When amorphous Hf60Al21Zr11Si8 oxide is calculated with r2SCAN+rVV10 (remark: a learned potential made the glass), the mass density (ρ) is 7.382 g/cc, the modulus of elasticity is 143.179 GPa, the avg. CN of cations is 5.832, the average bond length is 2.033 angstrom and the formation energy relative to the pure elements is -3.551 eV/atom.
We ran r2SCAN+rVV10 on amorphous Si-Zr-O-N (cation ratio Si:Zr = 84:16, N/(N+O) = 0.57) (remark: a learned potential made the glass; this method failed its lab check; its conductivities tend to be low) and found that its κAF at 300 K is 1.00 W/(m K) and its thermal diffusivity (300 K) is 0.500 mm²/s.
We ran r2SCAN+rVV10 on amorphous Si83Al17 oxynitride with 5% N (remark: a learned potential made the glass; this method failed its lab check; its conductivities tend to be low) and found that its κAF at 300 K is 0.963 W/(m K) and its thermal diffusivity (300 K) is 0.537 mm²/s.
We ran r2SCAN+rVV10 on amorphous Ti45Hf31W15Ta9 oxide (remark: a learned potential made the glass) and found that its harmonic vibrational heat capacity per unit mass at 100 K is 0.154 J/(g K), its harmonic vibrational heat capacity per unit mass at 150 K is 0.233 J/(g K), its harmonic vibrational heat capacity per unit mass at 200 K is 0.295 J/(g K), its harmonic vibrational heat capacity per unit mass at 250 K is 0.341 J/(g K), its harmonic vibrational heat capacity per unit mass at 300 K is 0.376 J/(g K) and its harmonic vibrational heat capacity per unit mass at 400 K is 0.422 J/(g K).